Within EAM (force field), FePdNi (Imm2) (under uniaxial strain of -3% in the [010] direction, other dimensions fixed) is found to have an E(ε) − E(0) of 6.234 meV/atom and a σ_uniaxial (tensile > 0) of -5.277 GPa.
ordered Mg0.75Zn0.25O (Pm-3m) (under uniaxial strain of +1% in the [110] direction, other dimensions fixed) was studied in DFT (PBE), where its E(ε) − E(0) equals 0.794 meV/atom and its σ_uniaxial (tensile > 0) equals 2.969 GPa.
Within DFT (PBE), pre-perovskite PbTiO3 (I4/m) (-1.5% biaxial strain in the (110) plane) is found to have an E(ε) − E(0) of 3.491 meV/atom and a mean biaxial stress (tension positive) of -2.513 GPa.
HfZrCSe (R3m) (-2.4% equibiaxial strain in (0001)) was studied in DFT (PBE) (remark: doubtful: it includes the strain energy of another functional's geometry), where its E(ε) − E(0) equals 35.93 meV/atom.
Within MACE-MPA-0 (machine-learned potential), Ta2O5 (Cm) (+3% shear strain between [100] and [010]) is found to have an E(ε) − E(0) of 0.886 meV/atom and a shear stress τ of 0.872 GPa.
3C-GaP (+2% equibiaxial strain in (110)) was studied in PET-OMAD-S (machine-learned potential), where its E(ε) − E(0) equals 8.209 meV/atom and its mean biaxial stress (tension positive) equals 3.196 GPa.
Within PET-OMat-S (machine-learned potential), BiInO3 (R32) (applied [1-100]–[11-20] shear of +0.75%) is found to have an E(ε) − E(0) of 0.128 meV/atom and a shear stress τ of 0.364 GPa.
Within MACE-MPA-0 (machine-learned potential), Mg3Y2As4 (P-43m) (-0.75% equibiaxial strain in (001)) is found to have an E(ε) − E(0) of 0.819 meV/atom and a mean biaxial stress (tension positive) of -0.594 GPa.